Calculated properties

- Cs2BiF6 (P-3m1), (10-10) surface, 5.6 Å film: HSE06 (remark: doubtful: it includes the strain energy of another functional's geometry) surface energy 0.14 J/m2
- hexagonal SrZn3Ga2 (P6/mmm), neutral v_Ga defect, 36-atom host supercell: r2SCAN+SOC density of states within about 0.4 eV of the Fermi level 0.303 states/eV per atom
- cubic Ti3AuC (Pm-3m), neutral v_Ti defect, 40-site supercell, all Δμ = 0 relative to the elemental phases: OFR2 (remark: doubtful: it includes the strain energy of another functional's geometry) formation energy 3.63 eV
- MnTe2 (P-3m1), Fe substituting for Mn, 1 in 9: HSE03 largest spin moment on one atom 4.080 μB
- tetragonal WMo4Rh5 (P4/mmm): r2SCAN+D3(BJ)+SOC (remark: doubtful: it includes the strain energy of another functional's geometry) formation energy -0.17 eV/atom
- triclinic Cu2C3S3 (P-1), Ru_Cu defect (site 2 of 3), with 25% ruthenium: r2SCAN density of states within about 0.4 eV of the Fermi level 0.291 states/eV per atom
- SrCa2Mg3O6 (C2/m): HSE06 mean distance from Ca to its 6 nearest neighbours 2.363 Å, mean distance from Mg to its 6 nearest neighbours 2.240 Å
- tetragonal HfNb2CN2 (I4mm): r2SCAN formation energy -1.27 eV/atom
- IrWO5 (Amm2), N substituting for O (next to 2 W), 10% N: HSE06 density of states within about 0.4 eV of the Fermi level 0.141 states/eV per atom
- Ti5Al2C2N (R-3m): HISS density of states within about 0.4 eV of the Fermi level 0.282 states/eV per atom
- tetragonal SrPd2ZnGa (I-4m2), neutral v_Sr defect, 25-atom host supercell: r2SCAN mean outward shift of the defect site's first shell of neighbours -0.019 Å, largest shift of a host atom 0.110 Å
- Hf2AsP (R3m), (11-20) surface, 10.9 Å film: HSE06 (remark: doubtful: it includes the strain energy of another functional's geometry) surface energy 1.91 J/m2
- orthorhombic Sc2IrInO8 (Cmmm), neutral Ir_Sc defect, 24-site supercell, all Δμ = 0 relative to the elemental phases: HSE06 (remark: doubtful: it includes the strain energy of another functional's geometry) formation energy 6.70 eV
- monoclinic Ag2B2S3Se (C2), Te_S defect (site 2 of 2), 1/12 substitution: PBEsol substitution energy 1.35 eV
- monoclinic Pt2Te3 (C2/m), Li_Pt defect (next to 3 Pt and 3 Te), 1/12 substitution: r2SCAN+rVV10 lattice constant a 6.989 Å, lattice constant b 4.032 Å, lattice constant c 17.20 Å, mean distance from the doped site to its 6 nearest neighbours 2.738 Å, change in volume per atom -0.035 %
- Ti12AlCd3P2 (P-6): PBEsol formation energy -0.39 eV/atom
- tetragonal Sr4Zn (I4/mmm): r2SCAN density of states within about 0.4 eV of the Fermi level 1.038 states/eV per atom
- Ga4Al3P7 (Imm2), Si substituting for Ga (site 1 of 2), 1 in 8: r2SCAN substitution energy 1.63 eV
- orthorhombic PdIn2 (Fddd): PBEsol (remark: without LO-TO splitting) highest zone-center phonon 220 cm-1
- Cu2ZrS3, neutral v_S defect (next to 2 Cu and 2 Zr) in a sheet, 36-atom host supercell: r2SCAN+D3(BJ) (remark: doubtful) ionization potential 5.38 eV
- cubic Sc2Rh6B (111) (Fm-3m), 4.6 Å thick: HSE06 calculated band gap 0.00 eV
- hexagonal Ta3CN2 (P-6m2), S_N defect (site 1 of 2), 1/16 substitution: r2SCAN substitution energy 1.63 eV
- tetragonal Pb2Sn2S3Se (110) (P4mm), 8.8 Å thick: r2SCAN calculated band gap 0.86 eV
- orthorhombic SnPtO4 (Cmmm): PBEsol volume 11.5 Å³/atom
- tetragonal MgTaPt2 (P4/mmm): r2SCAN+SOC density of states within about 0.2 eV of the Fermi level 0.364 states/eV per atom, mean Fermi velocity 6.338 10⁵ m/s
- Au5Sn (R32), In substituting for Sn, 1 in 4: r2SCAN mean distance from the doped site to its 12 nearest neighbours 2.949 Å, change in volume per atom -0.350 %
- trigonal ScMnGe (P31m), neutral v_Sc defect, 27-site supercell, all Δμ = 0 relative to the elemental phases: PBEsol formation energy 3.86 eV
- Hf2S3Se (Pm), sheet, 2 layers: optB88-vdW (remark: doubtful) ionization potential 6.31 eV
- cubic TiRhCuSn (110) (F-43m), 6.6 Å thick: PBEsol surface energy 1.57 J/m2
- monoclinic CsAg3Se2 (100) (C2/m), 15.2 Å thick: PBEsol (remark: doubtful: the gap is so narrow that the bands may be crossed or inverted) calculated smallest direct gap 0.189 eV
- hexagonal Sc6PtTe2 (P-62m): r2SCAN+SOC density of states within about 0.2 eV of the Fermi level 1.089 states/eV per atom
- Yb4Bi3 (I-43d), neutral Yb vacancy, 28-atom cell: r2SCAN (remark: doubtful: the average over energy may be far from the value at the Fermi level itself, and can even change the other way) density of states within about 0.4 eV of the Fermi level 7.892 states/eV per atom